freestanding Hf0.5Zr0.5O2 membrane with (211) faces and 5 cation layers, derived from the antipolar orthorhombic Pbca polymorph, Miller indices referred to a 10.0 × 5.2 × 5.1 Å cell, alternating Hf and Zr planes, 4 H2O adsorbed per 90 Å² cell on each surface
functional: r2SCAN+rVV10
remark: not checked against measurements; sensitive to the arrangement of H
mean bond distance of OH bridging 2 cations on the side with the lower vacuum level: 2.20 Å
mean q_Bader of OH bound to 2 cations (face with lower E_vac): -0.70 e
average bond length d of H2O with 1 cation neighbor on the lower-vacuum-level side: 2.29 Å
mean Bader charge on H2O coordinated to 1 cation on the lower-vacuum-level side: 0.02 e

freestanding (-111)-oriented monoclinic HfO2 (P21/c) thin film with a thickness of 5 cation layers, with 1 adsorbed HF per face in a 44 Å² surface unit cell
functional: r2SCAN+rVV10
remark: not checked against measurements; sensitive to the arrangement of H
average cation–OH bond length for OH coordinated to 2 cations on the higher-vacuum-level face: 2.15 Å
avg. Bader charge of 2-fold cation-coordinated OH on the slab face with higher E_vac: -0.66 e

free-standing rock-salt (Fm-3m) MgO(110) slab with 10 cation layers, (2×2) cell, 7 H2O(ads)/50 Å² on each side
functional: r2SCAN+rVV10
remark: not checked against measurements
mean surface M–(μ_2-OH) distance: 2.00 Å
average Bader charge per surface OH group with 2 cation neighbors: -0.80 e
mean surface M–(μ_4-OH) distance: 2.07 Å
average Bader charge per surface OH group with 4 cation neighbors: -0.86 e
average Bader charge q of non-cation-bound H2O at the surface: -0.02 e

a free-standing (11-20) film of 6 cation layers cut from α (corundum, R-3c) Al2O3, indexed on a 4.8 × 4.8 × 13.0 Å cell, with 4 H2O taken up on each face per 36 Å² cell
functional: r2SCAN+rVV10
remark: not checked against measurements; some molecules are loosely bound and turn easily; sensitive to the arrangement of H
mean bond distance of OH bridging 2 cations on the side with the lower vacuum level: 1.90 Å
mean q_Bader of OH bound to 2 cations (face with lower E_vac): -0.84 e
mean bond distance of OH bridging 3 cations on the side with the lower vacuum level: 1.95 Å
mean q_Bader of OH bound to 3 cations (face with lower E_vac): -0.87 e
mean Bader charge of H2O bound to no cations (at the face with the lower vacuum level): -0.01 e
average bond length d of H2O with 1 cation neighbor on the lower-vacuum-level side: 1.92 Å

a free-standing (001) film of 6 cation layers cut from polar orthorhombic (Pca21) ZrO2, polar axis c, 1×2 cell, with 3 × (OH⁻ added on the positive face and H⁺ added on the negative face) per 53 Å² cell
functional: r2SCAN+rVV10
remark: not checked against measurements
average bond length of OH coordinated to 2 cations on the negatively polarized surface: 2.22 Å
mean Bader charge on OH bonded to 2 cations at the negative polar face: -0.69 e

unsupported slab model of β-Ga2O3(001) built from 6 cation layers of the C2/m crystal, indices based on a 12.2 × 3.0 × 5.8 Å unit cell, 2×1 supercell, coverage of 1 H2O per 37 Å² on each side
functional: r2SCAN+rVV10
remark: not checked against measurements
mean surface M–(μ_2-OH) distance: 1.96 Å
average Bader charge per surface OH group with 2 cation neighbors: -0.66 e